1. c-BN, interstitial B, charge 0, C2v symmetry, local vibrational mode: the 2nd highest of 3, mostly of atoms other than the defect's B: RPBE at r2SCAN's lattice (remark: may lie within the host's longitudinal optical band) wave number within the harmonic approximation 1360 cm-1
2. the aqueous oxidation of the Si-C bond of SiF3-CH2SiH3 (a cluster model of SiC or SiCO) by HO2⁻, 3 further explicit waters, etchant at 1 mol/L, multistep oxidation: ωB97M-V/SMD//B3LYP-D4 (remark: this method missed its lab check) electronic energy change on forming the reactant complex from the isolated reactants -27.2 kJ/mol, ΔE<sub>elec</sub> of the first intermediate (adduct) vs. separated reactants -102.8 kJ/mol, ΔE‡_elec (separated reactants → TS2, Si–O bond formation) -78.3 kJ/mol, electronic energy ΔE of intermediate 2 (adduct) referenced to the free reactants -83.5 kJ/mol, E<sub>el</sub>(product complex) − E<sub>el</sub>(separated reactants) -434.3 kJ/mol